DFT results

OH-terminated amorphous SiO2 (4.1 OH nm⁻²), reaction [C4H10O3P]* + Ru(tmm)(CO)3 → [C4H10O3P]Ru(tmm)(CO)2* + CO (Ru(tmm)(CO)3 = tricarbonyl(trimethylenemethane)ruthenium) at a full inhibitor layer of butylphosphonic acid (bound by BuPO3H2 + OH* → PC4H10O3* + H2O; 3.4 per nm²), surface cell area 1.45 nm², p = 10 Pa by transition-state theory on optB88-vdW//r²SCAN+rVV10 (remark: not checked against measurements; an unconfirmed saddle; one patch of a glass that a learned potential made; the slab has a lower form; with estimated vibrations) -> log10 of the site-normalised net rate (s⁻¹) at 150 °C, parallel reactions not considered -12.4, log10 of the site-normalised net rate (s⁻¹) at 250 °C, parallel reactions not considered -10.4, log10 of the site-normalised net rate (s⁻¹) at 350 °C, parallel reactions not considered -9.0
gas-phase dissociative electron attachment e⁻ + Hf(NEtMe)3 → Hf(NEtMe)2⁻ + NEtMe by PBE0-D3(BJ)//ωB97X-D3(BJ) (remark: not checked against measurements) -> thermochemical onset at 0 K 3.72 eV
tetragonal ZrO2 in P42/nmc with Si at 6.25% of the cation sites and uncompensated O vacancies at 1.56% of the O sites, fully relaxed Zr30Si2O63 supercell, one special quasi-random structure by PBEsol (remark: not checked against measurements) -> direction-averaged optical permittivity 5.71
Sn solute at the Σ9(221)[1-10] STGB in fcc Au, solute coverage of one atom per 0.77 nm² by r²SCAN (remark: this method missed its lab check) -> segregation energy at the most stable site, relative to a substitutional site in bulk Au (negative = favorable segregation) -0.35 eV
an isolated pair of neutral Se and Lu atoms, lowest electronic state found, relative to the separate atoms by scalar-relativistic Hartree-Fock (remark: not checked against measurements) -> interaction energy at a separation of 0.35 Å 8341.9 eV, interaction energy at a separation of 0.4 Å 5646.8 eV, interaction energy at a separation of 0.45 Å 3963.8 eV, interaction energy at a separation of 0.5 Å 2854.5 eV, interaction energy at a separation of 0.6 Å 1521.0 eV, interaction energy at a separation of 0.7 Å 837.5 eV
OH-terminated amorphous Ta2O5 (4.7 OH nm⁻²), reaction OH* + BuSH → SBu* + H2O (BuSH = butanethiol), surface cell area 1.27 nm², p = 10 Pa by transition-state theory on ωB97M-V//r²SCAN+rVV10 (remark: not checked against measurements; one patch of a glass that a learned potential made; the slab has a lower form) -> Arrhenius activation energy for product desorption into the gas phase at 250 °C 0.66 eV, log10[k_des(product) (s⁻¹)] at 250 °C 9.6
ordered Hf0.5Zr0.5O2 (Pc), C incorporated on the O sublattice (CO), alloy with ordered site occupancies, energetically preferred defect structure taken separately for each charge by HSE06 (remark: the supercell may bias an open shell's anisotropy; not checked against measurements) -> linear strain dependence of the formation energy under in-plane biaxial tension on (001), defect charge +3, Fermi level pinned at the valence band edge -125 meV/%, strain coefficient of the formation energy for uniaxial stress along [100], tension positive, charge state q = +3, EF = VBM -42 meV/%
a-InGaZnO4 (cooling rate 270 K/ps), O atom (of a hydroxyl; neighbours Zn at 2.04 Å (which has 4 O), Zn at 2.08 Å (4 O), Ga at 2.17 Å (3 O); H at 0.979 Å; 0.98 Å from the defect) at interstitial H (charge -1; as a hydroxyl; nearest metals Zn at 2.4 Å, Zn at 2.5 Å, Ga at 2.5 Å, Zn at 2.9 Å and Zn at 3.1 Å) by r²SCAN ΔSCF (remark: a learned potential made the glass; metals trap two of the electrons, and in HSE06 such forms are almost never as stable as charge +1; without the cell's charged background, about 0.2 eV higher per unit of positive charge) -> XPS chemical shift ΔEb of the O 1s level relative to its mean in the defect-free film 1.57 eV
gaseous diethylamine (HNEt2), C atom (bonded to 3 H and C; one of 2 alike), molecule in vacuo by RPBE ΔSCF on r²SCAN+rVV10 geometries -> EB(C 1s) (E_vac = 0, calibrated to one experimental line) 290.51 eV, ΔEB(C 1s) relative to C bound to 4 H in CH4(g) -0.33 eV
dissociative electron capture by gaseous TiF2(NH3) to give TiF(NH3)⁻ and atomic fluorine by r²SCAN-D4//ωB97X-D3(BJ) (remark: not checked against measurements) -> thermochemical onset at 0 K 6.13 eV
w-Al0.67Sc0.33N:B with B at 4.17% of cation sites, stress-free, one Al30Sc16B2N48 SQS, homogeneous ferroelectric reversal along the path through the layered-hexagonal nonpolar reference by r²SCAN+rVV10 -> volume per cation at the transition state 21.73 Å³, c/a (TS) 1.279, calculated bandgap energy (at the transition state) 2.06 eV
Pca2_1 HfO2 (001) slab in vacuum (8 cation layers), c as the polar axis, uptake of 2 H2O per surface plus transfer of 1 H⁺ from the positive to the negative surface, cell area 26 Å² by r²SCAN+rVV10 (remark: not checked against measurements; sensitive to the arrangement of H; the k-mesh can miss a band edge) -> depth of the bulk conduction band minimum below the vacuum level of the positive polar face 1.15 eV, Eea relative to the bulk conduction-band edge (negatively polarised face) 0.23 eV
the reaction N2H4* → NH2NH* + H* on Ir(111) precovered with 7.8 NH per nm², 1.03 nm² cell by rev-vdW-DF2 (remark: this method missed its lab check on clean surfaces' barriers; the layer rearranges into a higher form than its reference, and a lower one may exist) -> ETS − EIS, with the adsorbed reactant as initial state 0.89 eV, activation barrier for the back reaction starting from separately adsorbed products 0.90 eV
Mg interstitial in amorphous SiBCN with an H content of 8%, in the 0 charge state, mean over the most stable site of each cell by PBEsol on r²SCAN geometries (remark: not checked against measurements; the glass is a bond-switching model; the guest binds to a flaw of the glass in some cells; this method may prefer other sites) -> E_sol (ref. bulk Mg) -2.90 eV, insertion energy relative to an isolated Mg atom -4.62 eV
TaN (P-6m2), Ni migration by the vacancy mechanism, on N's site, paired with a vacancy of N by PBEsol on r²SCAN geometries (remark: not checked against measurements; may not be converged with the cell's size) -> Eb(solute–vacancy), with Eb > 0 for attraction 1.01 eV
antipolar orthorhombic (Pbca) ZrO2 with Sm on 18.8% of the cation sites and compensating vacancies on 4.69% of the O sites, stress-free, one quasi-random Zr26Sm6O61 cell by HSE06 on r²SCAN+rVV10 geometries (remark: not checked against measurements; a more distorted form of the stress-free antipolar phase is lower; 4f levels left out) -> calculated bandgap energy (counting any defect levels) 5.08 eV
the reaction SiH2Cl2* → SiH2Cl* + Cl* on Sc/Si-terminated ScSi(010) (axes c < a < b) by harmonic transition-state theory on r²SCAN+rVV10//rev-vdW-DF2 (remark: the same calculation in rev-vdW-DF2 missed its lab check on barriers; the program warned about an electronic state; it probably has a faster way to split; no saddle was found on the path) -> common logarithm of the rate constant of the back reaction in s⁻¹ per site, at 300 °C and unit coverages 5.3
Cl-covered Pt(111) (3.7 Cl atoms per nm² on the terrace), etch step *PtCl + *Cl → PtCl2(g) (the Pt is an adatom, and takes Cl from the terrace), cell area 1.07 nm² by transition-state theory on RPBE//r²SCAN+rVV10 (remark: not checked against measurements; a higher saddle may lie on the way; its electronic state is in doubt; the products lie above the transition state; the saddle may be that of another motion) -> base-10 logarithm of the rate constant over the barrier, in s⁻¹, at 25 °C 7.0, base-10 logarithm of the rate constant over the barrier, in s⁻¹, at 250 °C 9.4, base-10 logarithm of the rate constant over the barrier, in s⁻¹, at 600 °C 10.7
vanadium on Mo's site in free-standing monolayer MoS2 (2H) under 4% biaxial tension by r²SCAN+rVV10 (remark: a lower bound, as the guest's own compounds aren't counted; not checked against measurements) -> formation energy of the neutral defect under Mo-rich conditions, with μ_V referenced to bcc V -0.04 eV, formation energy of the neutral defect under S-rich conditions, with μ_V referenced to bcc V -2.67 eV
In6Au4Rb (P-6m2), r2SCAN-optimized geometry by r²SCAN + spin-orbit coupling + Boltzmann transport with a constant mean free path (remark: the same calculation in r2SCAN missed its lab check) -> Hall carrier density at 295 K from the absolute value of the average Hall coefficient 1.81 ×10²² cm⁻³, Hall-effect mobility at 295 K per nm of carrier mean free path 1.85 cm² V⁻¹ s⁻¹
an isolated pair of neutral Cd and Ta atoms, lowest electronic state found, spin-unrestricted by scalar-relativistic r²SCAN -> net unpaired electron count at an internuclear distance of 0.45 Å 3, net unpaired electron count at an internuclear distance of 0.5 Å 3, net unpaired electron count at an internuclear distance of 0.6 Å 5, net unpaired electron count at an internuclear distance of 0.7 Å 3, net unpaired electron count at an internuclear distance of 0.8 Å 3, net unpaired electron count at an internuclear distance of 0.9 Å 5
PtTe2 (P-3m1), r2SCAN structure by r²SCAN + Boltzmann transport with a constant mean free path (remark: this method missed its lab check; without dispersion, so weakly bound layers or chains may lie too far apart) -> Hall carrier density at 295 K from the absolute value of the average Hall coefficient 0.600 ×10²² cm⁻³, Hall-effect mobility at 295 K per nm of carrier mean free path 4.36 cm² V⁻¹ s⁻¹
the gas-phase dissociative ionization e⁻ + BMe2(SMe) → BMe2⁺ + SMe + 2 e⁻ by PBE0-D3(BJ)//ωB97X-D3(BJ) (remark: not checked against measurements) -> thermochemical onset at 0 K 10.53 eV
H interstitial in a stack of amorphous Al2O3 between two TiN(001) electrodes with 5.2 more O per nm², at interface 1, 2.5 Å away from the last atomic plane of the electrode, 8.6×10¹³ cm⁻² by LAK (remark: one site in one model) -> change in the electrode's Bader electron count caused by the defect 0.35, qB(H), the net Bader charge 0.62 e